{"compound": "Ta2Si4C3Ge3", "space_group": "P3m1, trigonal", "method": "optB88-vdW", "average volume per atom [Å3/atom]": 14.8}